Simulation summary

Calculations on BOC(CF3)(CHC(CF3)(O)) adsorbed on the Ir(111) surface with rev-vdW-DF2 yield a d_max(C-F) within the adsorbate of 1.37 Å.